CsKTe [F-43m] was studied in LDA, where its lowest zone-center optical phonon frequency (negative if imaginary) equals 81.83 cm-1.

Within r²SCAN+D3(BJ), MgCdZn2O4 [Pm] (+1.5% shear strain between [100] and [010]) is found to have an effective mass of electrons of 0.22 m0.